Computed values

formula, space group, functional, calculated smallest direct gap [eV]
ordered Mg₀.₈Hg₀.₂S₀.₂Se₀.₈, "R3m, rhombohedral", MN15, 2.969